According to r2SCAN+rVV10, the band of the C-O stretch of CO bonded to Ru (the higher in wavenumber of 2 such; one mode per cell) at the reacting site after the step O-H* + RuCpEt(CO)2 → O-Ru(C5H5)(CO)2* + C2H6 on Q³ α-cristobalite SiO2(101) surface (4.9 SiOH nm⁻²) (1.6 nm² cell) (remark: such values missed their lab check in r2SCAN+rVV10; the product may have lower forms) has a harmonic wavenumber of 2098 cm⁻¹ and a harmonic frequency ω of the deuterated analog (D for H) of 2098 cm⁻¹.
According to PBEsol at r2SCAN's lattice, the nitrogen–lanthanum complex (N_O–La_Hf) in polar orthorhombic HfO2 in No. 29 (charge 0, at a 4-fold site of O, C1 symmetry, local vibrational mode: the only one, mainly a stretch of O-N) (remark: its lab check passed, but had no case like this; the structure may be metastable in r2SCAN; may lie within the host's longitudinal optical band) has a harmonic wavenumber of 810 cm⁻¹.
At the r2SCAN+rVV10 level, the band of the bend of OH bonded to Ga (the higher in wavenumber of 2 such; one mode per cell) at the reacting site before the step O-H* + WF6 → O-WF5* + HF on amorphous InGaZnO4 surface with 6.9 OH groups per nm² (1.2 nm² cell) (remark: such values missed their lab check in r2SCAN+rVV10; one small patch, and a learned potential made the glass) shows a harmonic wavenumber of 987 cm⁻¹ and a harmonic frequency ω of the deuterated analog (D for H) of 732 cm⁻¹.